rhombohedral W7Ni6(10-11) [No. 166], 12.2 Å slab
functional: vdW-DF-cx
vacuum work function: 4.20 eV

tetragonal TiRhCu(110) [No. 107], 4.4 Å slab
functional: HSE03
vacuum work function: 4.40 eV

tetragonal PtNi3Al4(100) [No. 139], 4.1 Å slab
functional: BEEF-vdW
vacuum work function: 4.95 eV

orthorhombic BaPtIn2(110) [No. 63], 8.4 Å slab
functional: r2SCAN meta-GGA
vacuum work function: 3.49 eV

Ba3Sr2Pt, (100)-cut slab, ≈9-Å-thick layer, indices in the ordered crystal's lattice basis
functional: TM
vacuum work function: 2.52 eV

monoclinic Co2PtNi2(001) [No. 12], 8.1 Å slab
functional: r2SCAN meta-GGA
vacuum work function: 4.26 eV

tetragonal Np(100) [No. 129], 11.4 Å slab
functional: MS-B86bl
vacuum work function: 3.39 eV

orthorhombic MoPd2Si3(110) [No. 26], 9.6 Å slab
functional: DFT (PBEsol)
vacuum work function: 4.75 eV

hexagonal V4AuAsN2(11-20) [No. 187], 6.0 Å slab
functional: DFT (PBEsol)
vacuum work function: 4.28 eV

monoclinic Mo4ReS8Se2 [No. 8], nanosheet, 1 monolayer
functional: HSE03
vacuum work function: 4.09 eV

rhombohedral NbAu2Ag(11-20) [No. 160], 8.7 Å slab
functional: N12
vacuum work function: 4.15 eV

tetragonal LaAg2Si2(100) [No. 139], 4.3 Å slab
functional: HSEsol
vacuum work function: 3.75 eV

trigonal CoCu2Al3(11-20) [No. 156], 4.1 Å slab
functional: HSE06 hybrid DFT
vacuum work function: 4.27 eV

Ba2PtAs2 [C2/m], (010) surface, 6.4 Å film
functional: WC
vacuum work function: 2.35 eV

Pt2Au, (0001)-cut slab, thickness ≈ 14 Å, indexed as {111} in the underlying cubic cell, Ir substituted for the outermost Pt
functional: r²SCAN+SOC
vacuum work function: 5.83 eV

Hf2Se3 [P21/m], (010) surface, 7.3 Å film
functional: r²SCAN+D3(BJ)
vacuum work function: 4.55 eV